With DFT-r2SCAN, we obtain for WHf₂Sb in P4/mmm, no. 123 a resistivity times mean free path, ρλ (in the basal plane) of 15.21 10⁻¹⁶ Ω m² and a resistivity times mean free path, ρλ (along c) of 8.512 10⁻¹⁶ Ω m².
With HISS, we obtain for L12 Ru₃Nb in Pm3̄m, no. 221 (+2% uniaxial strain along [001]) a calculated band gap of 0.00 eV. As measured, unstrained Ru3Nb (phase not stated) has a band gap of 0 eV (a metal, no gap).